First-principles data

formula  space group  case  method  remark  result
hexagonal Ag1 Sc1 Sn1  P-62m  substitutional Pb impurity at the Ag site, with 16.7% lead  r²SCAN  -  lattice parameter c 4.264 angstrom; average bond length at the dopant site (12 nearest neighbors) 3.229 angstrom; relative variation of the volume per atom 4.600 %
HfWO5  Pmc21  P substituting for O (site 1 of 5), 10% P  GGA-PBEsol  doubtful  lattice parameter c 11.94 angstrom; relative variation of the volume per atom -0.839 %